Computed values

Formula; Symmetry; Method; Remark; ω_max(Γ) [1/cm]
AlB2-type VB₂; P6/mmm; WC; without LO-TO splitting; 933